DFT results

HISS predicts that F on O's site in amorphous In-Ga-Zn oxide (In:Ga:Zn = 2:2:1) (at an O site originally bonded to Ga at 1.83 Å, Ga at 1.99 Å, In at 2.14 Å) (remark: a learned potential made the glass; not checked against measurements; one site in one model) has an E_CBM - E(1+/1-) of -0.57 eV. DFT (r2SCAN) predicts that H interstitial in amorphous In-Zn-O (In:Zn = 1:2) (S2 (156-atom structural model)) (remark: a learned potential made the glass; not checked against measurements; the RPA puts such levels lower in energy; corrected for the glass's own relaxation) has a charge transition level ε(+1/-1) below the CBM using the lowest-energy site of each charge state (-1 state restricted to the hydride) of -1.40 eV and a +1/-1 transition level depth below the conduction band edge, from the global-minimum site of each charge state of -1.05 eV.